With WC, we obtain for Sr2CuAu3Sn4 (space group P1, triclinic) (remark: doubtful: it includes the strain energy of another functional's geometry) a SrCu2Sn2–SrAu2Sn2 mixing energy (C2/m endmembers as reference) of -0.569 meV atom⁻¹.